First-principles data

Crystal  Symmetry  Case  Method  Remark  Result
Y4Pd2Ag(10-11)  R-3m, #166  8.4 Å thick film  hybrid DFT (HSE06)  doubtful: it includes the strain energy of another functional's geometry  surface energy 0.89 J/m²
fergusonite yttrium niobate  C2/c, #15  K dopant on an Y site (K_Y), on 1 of 4 sublattice sites  DFT (PBEsol)  -  substitution energy 9.94 eV
SrPdIn  P-6m2, #187  -  HSE12s  -  density of states within about 0.4 eV of the Fermi level 0.540 states/eV per atom
Rh4Co(11-20)  R-3m, #166  7.9 Å thick film  DFT (PBEsol)  -  work function 4.52 eV